Simulation summary

formula	space group	system	functional	remark	result
VS2N3Br2	P-1, No. 2	neutral bromine vacancy defect (Va_Br) (1-fold site), periodic cell with 32 atoms	r2SCAN+D3(BJ)	-	computed widest gap near the Fermi level 0.423 eV; computed gap between filled and empty levels 0.423 eV
orthorhombic InAgSe2(100) slab	-	11.0 Å thick film	HISS	doubtful: it includes the strain energy of another functional's geometry	surface energy 0.36 J/m2
Zn3NiCo2Ir3Y6	Imm2, No. 44	-	DFT (r2SCAN)	-	mean distance from Ni to its 10 nearest neighbours 2.836 Å
V7Co	I4/mmm	-	MEAM (force field)	without LO-TO splitting	highest zone-center phonon frequency 253 cm-1
Ba2CuSi2O7	P-421m	Bi substituting for Si, 1 in 8	DFT-PBEsol	-	net spin moment of the cell 5 μB; largest spin moment on one atom 0.637 μB
AuPd5(010) slab	C2/m, No. 12	16.6 Å thick film	DFT (r2SCAN)	-	mean distance to the nearest neighbour 2.742 Å; distance between the film's outermost nuclei 15.15 Å; shortest distance between two atoms 2.704 Å
BiAgSrSe3(010) slab	P21/m, No. 11	8.4 Å thick film	hybrid DFT (HSE06)	-	electron affinity 3.63 eV
AlNbTiN(11-20) slab	P-6m2, No. 187	4.5 Å thick film	GAM	-	work function 3.58 eV
Ba2CuH6	I4/mmm	-	hybrid DFT (HSE06)	-	computed band gap 0.00 eV
antiperovskite Sr3GeO	Pnma, No. 62	sulfur substituting for oxygen (S_O), substitution level 1/8	hybrid DFT (HSE06)	-	computed widest gap near the Fermi level 1.063 eV; computed gap between filled and empty levels 1.063 eV
InGa5N5Sb	P3m1	neutral F interstitial, 36-atom cell, from the pure elements	DFT (r2SCAN)	-	formation energy -3.90 eV
ordered Si0.5Ge0.5	P-6m2, No. 187	tin substituting for germanium (Sn_Ge) (site 1 of 3), substitution level 1/24	DFT (r2SCAN)	-	substitution energy 0.52 eV
SbAt3	R-3, No. 148	sheet, 3 monolayers	r2SCAN+D3(BJ)	-	ionization energy 5.76 eV
Ga7BAs4Sb4	Amm2, No. 38	germanium substituting for arsenic (Ge_As) (site 1 of 3), 25% Ge-doped	DFT (r2SCAN)	-	lattice constant a 4.048 Å; lattice constant b 8.193 Å; lattice constant c 23.43 Å; mean distance from the doped site to its 4 nearest neighbours 2.444 Å; change in volume per atom -0.040 %
AlCuPt4Co2(010) slab	Cm, No. 8	5.4 Å thick film	DFT (r2SCAN)	-	mean distance to the nearest neighbour 2.490 Å; distance between the film's outermost nuclei 4.215 Å; shortest distance between two atoms 2.371 Å
Cs2PbCl6	P-3m1	-	DFT-PBEsol	-	formation energy -1.38 eV/atom
NbZr2HfN4	R-3m, No. 166	carbon substituting for nitrogen (C_N) (next to 3 Hf and 3 Zr), 6.25% C-doped	DFT-PBEsol	-	density of states within about 0.4 eV of the Fermi level 0.318 states/eV per atom
Pt5V4Ti	P4/mmm, No. 123	-	hybrid DFT (HSE06)	-	computed band gap 0.00 eV
Cd2Ge2PAs3	C2, No. 5	-	rSCAN	-	volume 24.6 Å³/atom
Ru2MoNb3	P4/mmm, No. 123	-	DFT (r2SCAN)	doubtful	density of states within about 0.2 eV of the Fermi level 0.708 states/eV per atom
ordered HfSe1.5Te0.5	P2/m, No. 10	neutral oxygen at an interstitial site (O_i), periodic cell with 24 atoms	r2SCAN+D3(BJ)	-	largest shift of a host atom 0.895 Å
MgCd2HgS4	I-42m	Ag substituting for Mg, 1 in 4	DFT (r2SCAN)	doubtful	net spin moment of the cell 0.333 μB; largest spin moment on one atom 0.065 μB
AlGa5NP5	Pm, No. 6	neutral antisite phosphorus on the gallium sublattice (P_Ga) (site 4 of 5), 24-atom cell, μi = μi(pure element)	PBEsol+D3(BJ)	doubtful: it includes the strain energy of another functional's geometry	formation energy 2.34 eV
Pd5ZrSc4(110) slab	P4/mmm, No. 123	4.6 Å thick film	hybrid DFT (HSE06)	-	density of states within about 0.2 eV of the Fermi level 0.683 states/eV per atom
Fe4MnSc	F-43m, No. 216	ruthenium substituting for iron (Ru_Fe), substitution level 1/16	BEEF-vdW	doubtful: it includes the strain energy of another functional's geometry	substitution energy -0.35 eV
Fe3Ge	Pm-3n, No. 223	neutral antisite iron on the germanium sublattice (Fe_Ge), germanium-rich, 32 atoms/cell	DFT-PBEsol	-	formation energy 1.09 eV
Ni2Ge	P63/mmc, No. 194	palladium substituting for germanium (Pd_Ge), substitution level 1/12	SG4	-	density of states within about 0.4 eV of the Fermi level 0.640 states/eV per atom
Al2Sc	P63/mmc, No. 194	-	DFT-PBEsol	-	density of states within about 0.4 eV of the Fermi level 0.602 states/eV per atom
Pt8Ge(001) slab	I4/mmm, No. 139	5.9 Å thick film	hybrid DFT (HSE06)	doubtful: it includes the strain energy of another functional's geometry	surface energy 1.85 J/m2
NaLi2AcP2	P-3m1	-	PBEsol+SOC	doubtful: it includes the strain energy of another functional's geometry	formation energy -0.89 eV/atom
Sn2Pb3SeTe4(100) slab	Imm2, No. 44	8.9 Å thick film	DFT (r2SCAN)	-	ionization energy 4.54 eV
Zr6C2N3O	C2/m, No. 12	-	DFT (r2SCAN)	-	formation energy -1.85 eV/atom